[DD-PBE0 on HSE06 geometries] cubic BN, B-site Mg paired with B-site Si, charge +1, spin 1/2, about Cs symmetry, nucleus: B with 4 N at 1.55 to 1.57 Å, 2.7 Å from the atom with the most spin: ¹¹B Fermi contact term A_iso = -4.26 MHz, A_dip(¹¹B) (A∥ = A_iso + 2A_dip) = 0.66 MHz, ¹¹B quadrupolar coupling constant C_Q = -0.21 MHz, spin density integrated over the atom's Voronoi cell = -0.003 electrons